Simulation summary

AuAl₂Bi₂ (space group C2/c) by DFT-PBE -> mean density of states in a window of roughly ±0.2 eV centred on EF 0.348 states/eV per atom
CsCl-type LaHg (space group Pm3̄m), +3% equibiaxial strain in (001) by r2SCAN+D4 -> mean density of states in a window of roughly ±0.2 eV centred on EF 1.305 states/eV per atom, mean Fermi speed 3.489 10⁵ m/s, mean in-plane stress (negative in compression) 1.153 GPa